First-principles data

Calculations on Hf3N4Nb (space group Pm-3m, cubic) with SevenNet-l3i5 (machine-learned potential) yield a ΔEf of -1.59 eV per atom.
Calculations on N5Sc3Y2 (space group C2/m, monoclinic) with vdW-DF-cx yield a ΔEf of -2.25 eV per atom.
Calculations on BiLi3 (space group P6_3/mmc, hexagonal) with PET-MAD-S 1.6 (machine-learned potential) yield a ΔEf of -0.63 eV per atom. When BiLi3 (Fm-3m) is measured, the formation enthalpy is -232.3 kJ/mol, or -0.6019 eV/atom.
Calculations on a sheet of TaSnS4 (space group P2/m) (1 layer) with PET-OMat-S (machine-learned potential) (remark: doubtful: it includes the strain energy of another functional's geometry) yield a ΔEf of -0.69 eV per atom.
With DFT (PBEsol), we obtain for C54 TiGe2 (space group Fddd) (remark: doubtful: it includes the strain energy of another functional's geometry) a ΔEf of -0.52 eV per atom.
With DFT (PBEsol), we obtain for NiAs-type PV a ΔEf of -0.93 eV per atom. When it is measured, the formation enthalpy is -1.322 eV/atom (298 K).
Calculations on BaCaO8W2 (space group I-4, tetragonal) with r2SCAN meta-GGA (remark: doubtful: it includes the strain energy of another functional's geometry) yield a ΔEf of -2.84 eV per atom.
Calculations on Li8S3Se (space group Pm-3m, cubic) with WC yield a ΔEf of -1.37 eV per atom.
Calculations on Al2B3GaIn4Sb10 (space group C2, monoclinic) with DFT (PBEsol) yield a ΔEf of 0.18 eV per atom.
With SCAN, we obtain for GeSi4W3Zr (space group Cm, monoclinic) (remark: doubtful: it includes the strain energy of another functional's geometry) a ΔEf of -0.06 eV per atom.
With DFT (PBE), we obtain for GeSiTi (space group F222, orthorhombic) a ΔEf of -0.46 eV per atom.
With PBE+D3, we obtain for MgO2Zn (space group Cmmm, orthorhombic) a ΔEf of -2.07 eV per atom.
With MACE-MPA-0 (machine-learned potential), we obtain for Al3Be2GaO8 (space group Pm, monoclinic) a ΔEf of -2.85 eV per atom.
With r2SCAN meta-GGA, we obtain for B3GaP4 (space group P-43m, cubic) (remark: doubtful: it includes the strain energy of another functional's geometry) a ΔEf of -0.27 eV per atom.
Calculations on NW (space group P6_3mc, hexagonal) with DFT (PBE) yield a ΔEf of -0.26 eV per atom. Experiment gives NW (δ, WC-type, P-6m2) a formation enthalpy of -24.5 kJ/mol, or -0.127 eV/atom (298 K).
With MACE-MPA-0 (machine-learned potential), we obtain for Cd2MgSe4Zn (space group I-4, tetragonal) a ΔEf of -0.81 eV per atom.
With r2SCAN+D3(BJ)+SOC, we obtain for a 2D sheet of S3Se3Sn2Ta (space group Cm, monoclinic) (1-layer) (remark: doubtful: it includes the strain energy of another functional's geometry) a ΔEf of -0.59 eV per atom.
Calculations on CdMg3S2Se2 (space group Cmm2) with DFT (PBEsol) yield a ΔEf of -1.13 eV per atom.
Calculations on Nb2O8TaV (space group P-1, triclinic) with r2SCAN meta-GGA (remark: doubtful: it includes the strain energy of another functional's geometry) yield a ΔEf of -2.79 eV per atom.
With DFT (PBE), we obtain for Si2CGe (space group R3m) a ΔEf of 0.37 eV per atom.
With DFT (PBE), we obtain for HfN2W (space group P-6, hexagonal) a ΔEf of -1.02 eV per atom.
With r2SCAN+D3(BJ), we obtain for a 2D sheet of skippenite (Bi2Se2Te) (1-layer) a ΔEf of -0.29 eV per atom.
With DFT (PBE), we obtain for AgCo3 (space group Pm-3m, cubic) a ΔEf of 0.35 eV per atom.
With PW91, we obtain for AgIn2KSe4 (space group I-4, tetragonal) a ΔEf of -0.62 eV per atom.